Computed values

At the r2SCAN level, a-Ta14.5Hf9.3Ti3.7Zr3.4O69.1 (remark: a learned potential made the glass) shows a static dielectric constant of 18.4.

At the r2SCAN level, a-Ta17.3Nb9.3W1.7O71.7 (remark: a learned potential made the glass) shows a static dielectric constant of 19.0.